Calculated properties

orthorhombic Sc3GeC in No. 63 was studied in r²SCAN, where its shortest Sc–C bond length equals 2.29 Å and its shortest Sc–Ge bond length equals 2.86 Å.
cubic Nb6IrSn in No. 200 was studied in r²SCAN, where its ⟨q_Bader⟩(Nb) equals 0.53 e, its ⟨q_Bader⟩(Ir) equals -2.15 e and its ⟨q_Bader⟩(Sn) equals -1.03 e.